Simulation summary

When rock-salt Al0.83Sc0.17N doped with 12.5 at.% Lu (cation basis) (fully relaxed, single Al34Sc8Lu6N48 SQS) is calculated with r2SCAN+rVV10 (remark: not checked against measurements), the lattice constant a is 4.236 Å. We ran PBEsol on Mg/Zr co-doped zinc-blende AlN (12.5% Mg and 12.5% Zr, as fractions of cation sites) (fully relaxed, single Al36Mg6Zr6N48 SQS) (remark: not checked against measurements) and found that its lattice constant a is 4.490 Å. We ran r2SCAN+rVV10 on cadmium-doped Hf0.5Zr0.5O2 in the polar Pca2_1 phase, Cd on 6.25% of cation sites with compensating V_O on 3.12% of O sites (fully relaxed, single Hf15Zr15Cd2O62 SQS) (remark: not checked against measurements) and found that its lattice constant a is 5.250 Å, its lattice constant b is 5.039 Å and its lattice constant c is 5.101 Å. When La-doped wurtzite AlN with La on 33.3% of cation sites ((0001) thin film under -2% biaxial strain, one quasirandom Al32La16N48 supercell) is calculated with LDA (remark: not checked against measurements), the lattice constant a is 3.280 Å and the lattice constant c is 5.443 Å. When layered hexagonal (held flat) Zn0.67Mg0.33O with uncompensated vacancies on 2.08% of the O sites (stress-free, one quasi-random Zn32Mg16O47 cell) is calculated with r2SCAN+rVV10 (remark: not checked against measurements), the lattice constant a is 3.429 Å and the lattice constant c is 4.336 Å. We ran r2SCAN on rock salt ZnO with uncompensated vacancies on 6.25% of the O sites (Zn48O45 supercell, zero stress) (remark: not checked against measurements; an electronic state is unsure) and found that its lattice constant a is 4.259 Å. When Sc-doped wurtzite ZnO with Sc on 4.17% of cation sites and charge-compensating vacancies on 2.08% of cation sites (fully relaxed, single Zn45Sc2O48 SQS) is calculated with HSE06, the lattice constant a is 3.264 Å and the lattice constant c is 5.208 Å. We ran r2SCAN+rVV10 on (Mg, Hf) co-doped layered hexagonal AlN with 25% Mg and 25% Hf on the cation sites, layers held flat (fully relaxed, single Al24Mg12Hf12N48 SQS) (remark: not checked against measurements) and found that its lattice constant a is 3.481 Å and its lattice constant c is 4.326 Å.